Simulation summary

1. rocksalt TaC: r²SCAN+rVV10 average DOS within approximately ±0.2 eV of the Fermi level 0.294 states/eV per atom, Fermi velocity averaged over the Fermi surface 10.21 10⁵ m/s
2. Ca2Pd2Zn (space group No. 71), shear strain of +5.4% between the [010] and [100] directions: DFT-HSE06 average DOS within approximately ±0.2 eV of the Fermi level 0.329 states/eV per atom, total energy per atom referenced to zero strain 7.211 meV/atom, shear component of the stress tensor 1.966 GPa
3. ZrW2HfC4 (space group No. 12), constrained to the ZrW2TaC4 lattice: vdW-DF2 average DOS within approximately ±0.2 eV of the Fermi level 0.317 states/eV per atom
4. Au2Se (space group P-3m1): optPBE-vdW average DOS within approximately ±0.2 eV of the Fermi level 0.584 states/eV per atom, Fermi velocity averaged over the Fermi surface 7.720 10⁵ m/s, isotropic shear modulus μ (Hill approximation) 19.49 GPa, modulus of elasticity (Hill average) 54.52 GPa, C11 113.2 GPa, C12 64.32 GPa
5. Sc2ZrO (space group No. 194): DFT (LDA) average DOS within approximately ±0.2 eV of the Fermi level 0.717 states/eV per atom
6. Al2B2P3Sb (space group No. 156), constrained to the Al2B2P3As lattice: DFT (LDA) average DOS within approximately ±0.2 eV of the Fermi level 0.281 states/eV per atom
7. In3GaP2Sb2 (space group No. 6), constrained to the In3GaAs2Sb2 lattice: DFT-r2SCAN average DOS within approximately ±0.2 eV of the Fermi level 0.076 states/eV per atom
8. CuCo5 (space group No. 65): DFT-HSE06 (remark: doubtful: the cells may be in different spin or electronic states, so their differences needn't come from the stated change) average DOS within approximately ±0.2 eV of the Fermi level 0.419 states/eV per atom, degree of spin polarisation around EF -54.19 %, highest spin magnetic moment among all atomic sites 2.059 μB
9. Hf2IrRhCo2Ga2 (space group No. 115): DFT-PBEsol average DOS within approximately ±0.2 eV of the Fermi level 0.448 states/eV per atom, degree of spin polarisation around EF 34.83 %, highest spin magnetic moment among all atomic sites 0.838 μB
10. SnSe (space group No. 221), constrained to the PbSe lattice: rSCAN average DOS within approximately ±0.2 eV of the Fermi level 0.451 states/eV per atom, Fermi velocity averaged over the Fermi surface 5.799 10⁵ m/s
11. ScAl2B6 (space group No. 191): vdW-DF3-opt2 average DOS within approximately ±0.2 eV of the Fermi level 0.181 states/eV per atom
12. GeMoSe3Te (space group No. 6), constrained to the SnMoSe3Te lattice: DFT (LDA) average DOS within approximately ±0.2 eV of the Fermi level 0.500 states/eV per atom